{"formula": "ruthenium metal", "sg": "P6₃/mmc", "case": "O_i–P_Ru defect pair, 96-site supercell, 1.66 Å apart, sharing no host neighbours, O beside 3 Ru", "xc": "r²SCAN", "displacement of P off the lattice site [Å]": 0.65}